[r²SCAN] HgTa2O6 (space group Fm-3m): cell volume per atom = 14 A^3/atom